DFT results

formula & space group & method & remark & result \\
\hline
Hf2CuAu & P4mm & r²SCAN & - & volume 18.0 Å³/atom \\
CaAg₂SnS₄ & I222 & r²SCAN & - & volume 23.7 Å³/atom \\
AcWO4 & C2/c & r2SCAN+U & - & electrons per atom (filled shells, O 2p) 4.8; band centre from the valence band top (filled shells, O 2p) -4.28 eV \\
Yb₂GaAsO₆ & C2/m & r²SCAN & - & formation energy -2.37 eV/atom \\
K₂RhCl₂F₄ & I4/mmm & r²SCAN & - & mean Bader charge (K) 0.90 e; mean Bader charge (Rh) 1.74 e; mean Bader charge (Cl) -0.51 e; mean Bader charge (F) -0.63 e \\
CaLaGaGe & Amm2 & r²SCAN & - & electrons per atom (filled shells, Ga 4p) 2.5; band centre from the Fermi level (filled shells, Ga 4p) -1.79 eV; electrons per atom (filled shells, Ge 4s) 1.4; band centre from the Fermi level (filled shells, Ge 4s) -8.33 eV; electrons per atom (filled shells, Ge 4p) 3.1; band centre from the Fermi level (filled shells, Ge 4p) -2.20 eV \\
Li₃Ni(CO₃)(PO₄) & P2₁/m & r2SCAN+U & - & energy above hull 51 meV/atom; density 3.03 g/cm³ \\
TmTe3 & Cmcm & r2SCAN+rVV10 & - & width of hyperbolic range 2.00 eV; mean interband ε2 from 800 to 2500 nm 17 \\
AuAl₅S₈ & F4̄3m & r2SCAN shifted to the HSE06 gap & - & direct absorption at 589 nm 0.00 per μm; efficiency of an ideal solar cell 0.5 μm thick by direct absorption 14.2 % \\
BaCaPCl & R3m & r2SCAN+rVV10 & - & formation energy -1.94 eV/atom \\
MnCo3 & Immm & r²SCAN & - & volume 11.6 Å³/atom \\
U3Pt3Sb4 & I-43d & r²SCAN & - & volume 23.4 Å³/atom \\
TlAgPdF₆ & P4₂nm & r²SCAN & - & formation energy -1.57 eV/atom \\
BaInAlTe₄ & P4/nbm & r2SCAN+rVV10 & - & bulk modulus 24 GPa \\
CrOF₃ & P4₁ & r2SCAN+U & - & electron density of states mass 5.6 m_e; effective density of conduction states at 300 K 3.3e+20 per cm³; distance to the next conduction band of its spin 0.00 eV; distance to the conduction bottom of the other spin 0.84 eV; hole mass 23 m_e; hole density of states mass 15 m_e \\
MgPd3Au3 & P63/m & r²SCAN & - & interband ε2 (3 eV) 9.1; interband ε2 (5 eV) 5.1 \\
Ba₂Au₂Bi & Immm & r2SCAN+rVV10 & metallic, and in good metals electrons carry most of the heat & bulk over shear modulus 2.47; longitudinal sound speed 2.70 km/s; transverse sound speed 1.38 km/s; mean sound speed 1.55 km/s; Debye temperature 147 K; minimum lattice thermal conductivity 0.31 W/(m K) \\
Hf₄AlBi₂ & I4/mcm & r²SCAN & - & electrons per atom (filled shells, Hf 5d) 3.1; band centre from the Fermi level (filled shells, Hf 5d) -1.83 eV; electrons per atom (filled shells, Al 3p) 2.4; band centre from the Fermi level (filled shells, Al 3p) -2.90 eV; electrons per atom (filled shells, Bi 6s) 1.6; band centre from the Fermi level (filled shells, Bi 6s) -11.35 eV \\
PtInAl & Pnma & r²SCAN & - & resistivity times mean free path along worst axis 18.4 ×10⁻¹⁶ Ω m² \\
Li₂CuI₃ & Cc & r2SCAN+rVV10 & - & formation energy -0.95 eV/atom \\
ScIr₂B₂ & I4/mmm & r²SCAN & - & absorption of a small sphere in water (400 to 700 nm) 14 μm²/μm³; absorption of a small sphere in water (700 to 1350 nm) 7.8 μm²/μm³ \\
ordered Hf₁.₅Ti₁.₅Al & Pmmm & r²SCAN & - & mean Bader charge (Hf) 0.16 e; mean Bader charge (Ti) 0.57 e; mean Bader charge (Al) -1.10 e \\
Mg₂NbPd₉ & P4/mmm & r²SCAN & - & formation energy -0.49 eV/atom \\
Rb₂CrBr₄Cl₂ & Cmme & r2SCAN+U+rVV10 & - & field gradient Vzz (Cr) -2.93 ×10²¹ V/m²; field gradient's asymmetry (Cr) 0.01; quadrupole coupling size (Cr) 10.6 MHz; highest NQR line (Cr) 5.31 MHz; field gradient Vzz (Cl) 11.4 ×10²¹ V/m²; field gradient's asymmetry (Cl) 0.02 \\
AgAsSe₂ & P4mm & r²SCAN & - & mean Bader basin volume (Ag) 20.1 Å³; mean Bader basin volume (As) 19.8 Å³; mean Bader basin volume (Se) 25.3 Å³ \\
Sc₂VGaC & P4/mmm & r²SCAN & - & plasma frequency 2.32 eV; rms Fermi velocity 3.39 ×10⁵ m/s; resistivity times mean free path 32.7 ×10⁻¹⁶ Ω m²; lowest plasma frequency 2.19 eV; highest plasma frequency 2.55 eV; resistivity times mean free path along best axis 27.5 ×10⁻¹⁶ Ω m² \\
LaPt2Au10 & Fmmm & r²SCAN & - & nearest neighbours (Pt–Au) 2.73 Å; nearest neighbours (Au–Au) 2.76 Å; nearest neighbours (La–Au) 3.19 Å \\
Ca7Pt4Sn13 & P4/m & r²SCAN & - & volume 25.4 Å³/atom \\
Ti3IrS8 & R-3m & r2SCAN+rVV10 & - & interband ε2 (3 eV) 5.5; interband ε2 (5 eV) 9.4 \\
K2InGa3I6 & C2/m & r2SCAN+rVV10 & - & band centre from the valence band top (filled shells, Ga 4s) -3.84 eV; electrons per atom (filled shells, Ga 4p) 1.0; electrons per atom (filled shells, I 5p) 5.3; band centre from the valence band top (filled shells, I 5p) -2.35 eV \\
Na₂BaNpCl₈ & P2/m & r2SCAN+U & - & field gradient Vzz (Na) 0.42 ×10²¹ V/m²; field gradient's asymmetry (Na) 0.76; quadrupole coupling size (Na) 1.05 MHz; highest NQR line (Na) 0.573 MHz; field gradient Vzz (Ba) -15.0 ×10²¹ V/m²; field gradient's asymmetry (Ba) 0.72 \\
AgIr₂S₄ & Fd3̄m & HSE & - & computed band gap 0.00 eV \\